DFT results

AgIn2Sn2 (space group I4/mmm); PET-OMAD-S (machine-learned potential); mean atomic volume 23.8 Å3/atom